Computed values

Sc5Se6 (C2/m, monoclinic) was studied in r²SCAN, where its intrinsic (phonon-limited) resistivity along the easy transport direction at 300 K equals 31.78 micro-ohm cm. kravtsovite (PdAg2S) was studied in r²SCAN, where its mean atomic volume equals 17.4 Å³/atom. Within Boltzmann equation in PET-OMat, on a structure that the potential relaxed and DFT didn't, alpha-MnMoO4 (C2/m) (temperature: 300) is found to have a mean relative phonon linewidth at 300 K (BTE, machine-learning potential) of 7.95 %, an off-diagonal fraction κOD/κL at 300 K (phonon Boltzmann transport, MLFF) of 32.78 %, a Γ_4ph/Γ_total of heat-carrying modes (300 K, BTE, ML potential) of 21.5 % and a Λ50 at 300 K (phonon BTE, MLIP) of 12.4 nm. MnSb3 (Im-3, cubic) was studied in r²SCAN, where its mean atomic volume equals 27.9 Å³/atom. Hg2BeTe3 (Cmc21) (temperature: 300) was studied in Boltzmann equation in PET-MAD, on a structure that the potential relaxed and DFT didn't, where its off-diagonal fraction κOD/κL at 300 K (phonon Boltzmann transport, MLFF) equals 7.59 %, its Γ_4ph/Γ_total of heat-carrying modes (300 K, BTE, ML potential) equals 23.2 %, its Λ50 at 300 K (phonon BTE, MLIP) equals 74.9 nm, its κL along a at 300 K (MLIP, BTE) equals 0.70 W/(m·K), its MLIP-based phonon thermal conductivity in the b direction at 300 K from Boltzmann transport theory equals 1.08 W/(m·K) and its lattice contribution to the c-axis thermal conductivity at 300 K from Boltzmann transport theory with a machine learning potential (MLP) equals 1.14 W/(m·K). Within r²SCAN+rVV10, Tl2Sb3Te6 (C2/m, monoclinic) is found to have a transport spin polarisation Pt (negative for minority spin) of 0.00 %, an rms electron velocity at the Fermi level of 4.12 10⁵ m/s, a smallest principal value of the plasma frequency tensor of 2.41 eV, a resistivity–mean free path product of 32.4 10⁻¹⁶ Ω m², a ρλ figure of merit along the optimum axis of 28.2 10⁻¹⁶ Ω m² and a resistivity scaling figure of merit ρ0 × λ (worst axis) of 37.3 10⁻¹⁶ Ω m². S-MgCuAl2 was studied in r²SCAN, where its intrinsic (phonon-limited) resistivity along the easy transport direction at 300 K equals 5.26 micro-ohm cm. the Y2Ti2Co15 (12-32) surface (R-3m, rhombohedral) was studied in r²SCAN, where its surface energy σ equals 2.22 J/m². AgZnInS3 (Cm, monoclinic) was studied in r²SCAN+rVV10, where its B0 equals 68 GPa. S (R-3) was studied in a fit to the RPA's screening (on r²SCAN's bands), where its range-separation parameter equals 1.27 Å⁻¹. Within full matrix elements in PBEsol, on HSE06's bands, zinc-blende BeS (F-43m, cubic) is found to have a full-matrix-element electron mobility of 590 cm²/Vs and a hole mobility μh (full matrix elements) of 140 cm²/Vs. Within the Boltzmann equation for a metal (r²SCAN, scaled by Ziman's formula, with PBEsol's spin-orbit correction), Hf3ZrN4 (R-3m) (spin-orbit: if heavy) is found to have a phonon-limited resistivity at 77 K from the Ziman formula (r2SCAN, including any spin-orbit correction) of 2.48 micro-ohm cm. Within r²SCAN, kesterite Cu2BeSnSe4 is found to have a density of 5.50 g/cm³, a decomposition energy ΔEd (compound minus competing phases) of 18 meV/atom and an atomization energy per atom of 3.60 eV atom⁻¹. RbAgSn (I4/mmm, tetragonal) was studied in r²SCAN, where its G-modulus equals 12 GPa and its Young's modulus E equals 30 GPa. the Er3Tl (110) surface (Pnma, orthorhombic) was studied in r²SCAN, where its work function equals 3.56 eV. Within r²SCAN, Be2InSbN4 (Pmn2_1, orthorhombic) is found to have a density of 5.83 g/cm³, a decomposition energy ΔEd (compound minus competing phases) of 189 meV/atom and an atomization energy per atom of 4.35 eV atom⁻¹. Within r²SCAN, the (1-10) surface of Na2Mn3O7 (P-1) is found to have a surface energy σ of 0.65 J/m². CsSmSe4 (P4/nbm, tetragonal) was studied in r²SCAN+rVV10, where its formation energy equals -1.40 eV atom⁻¹. BS (P63/mmc) was studied in rev-vdW-DF2, where its mean atomic volume equals 13.8 Å³/atom. Within HSEsol, Al5As3S3 (Pmm2) is found to have a calculated minimum direct band gap of 2.17 eV, a calculated band gap including spin-orbit coupling of 2.15 eV, a density of 3.06 g/cm³ and a decomposition energy ΔEd (compound minus competing phases) of 46 meV/atom. the Sc3TaRu4 (001) surface (I4/mmm, tetragonal) was studied in r²SCAN, where its work function equals 2.76 eV. Within PBEsol with the coupling to phonons, Sr3Mg6In5 (Immm, orthorhombic) is found to have an electronic heat capacity coefficient γel of 25.28 mJ/(mol K²). Al2SiSe (I-42d, tetragonal) was studied in HSE, where its formation energy equals -0.37 eV atom⁻¹. Within the Boltzmann equation for a metal (on r²SCAN's electron-phonon coupling, with PBEsol's spin-orbit correction), ScHf3 (P6_3/mmc, hexagonal) is found to have a r2SCAN electron mean free path at 300 K, including any spin-orbit correction of 5.0 nm, a resistivity due to electron-phonon scattering at 300 K of 47.55 micro-ohm cm, a 300 K resistivity of 8-nm-wide square nanowires from r2SCAN, corrected for spin-orbit interaction where applicable of 53.1 micro-ohm cm, a r2SCAN Drude scattering time τ of electrons at 300 K, including any SOC correction of 11.0 fs, a resistivity anisotropy ρ_max/ρ_min (r2SCAN, with any spin-orbit correction) of 1.02 and a r2SCAN electron-phonon resistivity at 300 K in the lowest-resistivity direction, including any SOC correction of 47.25 micro-ohm cm. Ni5ZrO4(BO3)2 (Pmc2_1, orthorhombic) was studied in r²SCAN+U, where its density equals 5.27 g/cm³ and its decomposition energy ΔEd (compound minus competing phases) equals 51 meV/atom. Within r²SCAN+U, the (150) surface of lepidocrocite (FeO2H) (Cmcm, orthorhombic) (remark: perhaps lowered by a distortion) is found to have a surface energy σ of 0.61 J/m². In the lab, FeO2H (lepidocrocite (γ), Cmcm) shows a mean surface energy of 0.62 J/m² (surface enthalpy, unhydrated surface). MgSiAsP (I2_12_12_1, orthorhombic) was studied in r²SCAN, where its density equals 2.98 g/cm³, its decomposition energy ΔEd (compound minus competing phases) equals 5 meV/atom and its atomization energy per atom equals 3.63 eV atom⁻¹. AgMgAlTe3 (Cm, monoclinic) was studied in DD-r²SCANH with spin-orbit coupling, where its minimum direct energy gap less the fundamental gap with the dielectric-dependent hybrid DD-r²SCANH equals 0.00 eV. Within r²SCAN+rVV10, Cu2CdSiTe4 (Pmn2_1, orthorhombic) is found to have a G-modulus of 24 GPa and a Young's modulus E of 62 GPa. the Te2SeO7 (010) surface (Pmn2_1, orthorhombic) was studied in r²SCAN+rVV10, where its valence band maximum below the vacuum level equals 8.40 eV. Within HSE06, with r²SCAN's spin-orbit correction, K2CdSnO4 (C2, monoclinic) is found to have a calculated photodiode Eg of 3.23 eV. Hg2SiS4 (I-42m) was studied in HSE, where its calculated minimum direct band gap equals 2.36 eV, its calculated band gap including spin-orbit coupling equals 2.09 eV, its density equals 5.30 g/cm³ and its decomposition energy ΔEd (compound minus competing phases) equals 1 meV/atom.